First-principles data

Compound  System  Functional  Remark  Result
clean Si(001) 2×1  reaction SiH2(g) → SiH2* (addition to dangling bonds; the Si atom bridges the two sites) at neighbouring atoms of two dimers in one row (bare Si and bare Si), 2.36 nm² supercell  r²SCAN+rVV10  a state with two lone dangling bonds may have a lower, spin-polarized form  d_Si–Si in the final state (FS), shorter of two bonds formed 2.40 Å; product Si-Si bond distance (longer of the two bonds formed) 2.41 Å
otherwise hydrogen-terminated Si(001) 2x1 surface  reaction SiHCl3(g) → SiCl3* + H* (dissociative adsorption; SiCl3 goes to the Si atom and H to the Ge atom) at the two atoms of one dimer (bare Si and bare Ge), 2.36 nm² supercell  r²SCAN+rVV10  -  bond distance of the new Si-Si bond in the product state 2.34 Å; H-Ge internuclear distance across the new bond in the optimized product structure 1.53 Å
otherwise hydrogen-terminated 4H-SiC(000-1) surface with steps one bilayer high  reaction SiCl4(g) → SiCl3* + Cl* (dissociative adsorption) at two neighbouring atoms of a step's edge (bare Si and bare Si), 2.62 nm² supercell  r²SCAN+rVV10  -  bond distance of the new Si-Si bond in the product state 2.47 Å; Cl-Si internuclear distance across the new bond in the optimized product structure 2.10 Å